Task: estimate the DFT-r2SCAN result for CaRu3O12 (R3c).
Answer: density 2.98 g cm⁻³

Q: What does DFT-r2SCAN give for CsNbO(SO4)2 (Pnma)?
A: The density is 3.47 g cm⁻³.

Q: What does DFT-r2SCAN give for U3Si2C2 (I4/mmm)?
A: The density is 11.1 g cm⁻³.

Q: What does DFT-r2SCAN give for Ba2Pt4InSn3 (P-4m2)?
A: The density is 10.4 g cm⁻³.

Task: estimate the DFT-r2SCAN result for NaNb3Te4O16 (P21/m).
Answer: density 5.19 g cm⁻³

Task: estimate the DFT-r2SCAN result for SrYAlS4 (P21/m).
Answer: density 3.33 g cm⁻³

Q: What does DFT-r2SCAN give for SnP4O12 (C2/c)?
A: The density is 3.27 g cm⁻³.

Task: estimate the r²SCAN+rVV10 result for CaAu2GeSe4 (I222).
Answer: density 6.63 g cm⁻³

Q: What does DFT-r2SCAN give for τ-Ti2Co21B6?
A: The density is 8.22 g cm⁻³.

Q: What does DFT-r2SCAN give for CaAlPO (Pmc21) (remark: elastically unstable)?
A: The density is 2.49 g cm⁻³.

Task: estimate the DFT-r2SCAN result for Tb5Si3B (P63/mcm).
Answer: density 7.25 g cm⁻³

Task: estimate the DFT-r2SCAN result for Ba2AgAl4Ge3 (P-4m2).
Answer: density 5.13 g cm⁻³

Q: What does DFT-r2SCAN give for Pd4Au3Sb (I4/mmm) (remark: elastically unstable)?
A: The density is 14.2 g cm⁻³.

Q: What does DFT-r2SCAN give for Zr3VCo8 (R3m)?
A: The density is 8.18 g cm⁻³.

Task: estimate the r²SCAN+rVV10 result for C12H12ErNaO12 (C2221).
Answer: density 2.38 g cm⁻³

Q: What does DFT-r2SCAN give for TbRe2SiC (Cmcm)?
A: The density is 12.2 g cm⁻³.

Task: estimate the r²SCAN+rVV10 result for C6H8N2O4S (P21/m).
Answer: density 1.64 g cm⁻³

Q: What does DFT-r2SCAN give for CaPd2AsP (I4/mmm)?
A: The density is 6.61 g cm⁻³.

Q: What does DFT-r2SCAN give for ordered Sr0.625Ca0.375 (Cmmm)?
A: The density is 2.26 g cm⁻³.

Q: What does DFT-r2SCAN give for Ba4Mg3Ga2 (C2/m)?
A: The density is 3.86 g cm⁻³.

Task: estimate the r²SCAN+rVV10 result for GaTa4Te4S4 (F-43m).
Answer: density 7.49 g cm⁻³

Q: What does r²SCAN+rVV10 give for V4SiTe8 (F-43m)?
A: The density is 6.16 g cm⁻³.

Task: estimate the DFT-r2SCAN result for ordered Mg0.8Zn0.2 (I4/m).
Answer: density 2.63 g cm⁻³

Task: estimate the DFT-r2SCAN result for Cu2Ge (I4/mmm) (remark: elastically unstable).
Answer: density 8.39 g cm⁻³

Task: estimate the DFT-r2SCAN result for Ho5Ir4Si10 (P4/mbm).
Answer: density 9.30 g cm⁻³

Q: What does DFT-r2SCAN give for In5Bi (R32)?
A: The density is 7.80 g cm⁻³.

Task: estimate the r²SCAN+rVV10 result for TlScP2S6 (Fdd2) (remark: elastically unstable).
Answer: density 3.05 g cm⁻³

Q: What does DFT-r2SCAN give for ordered Ba0.25Sr0.75TiO3 (P4/mmm)?
A: The density is 5.36 g cm⁻³.

Task: estimate the DFT-r2SCAN result for BaAlTaO5 (C2/c) (remark: elastically unstable).
Answer: density 6.26 g cm⁻³

Task: estimate the DFT-r2SCAN result for La2NiRh3Sb4 (P-4m2).
Answer: density 8.73 g cm⁻³

Task: estimate the DFT-r2SCAN result for Tb2B2C3 (Cmmm) (remark: elastically unstable).
Answer: density 7.52 g cm⁻³

Task: estimate the DFT-r2SCAN result for cubic Laves phase ScCo2 (remark: elastically unstable).
Answer: density 6.60 g cm⁻³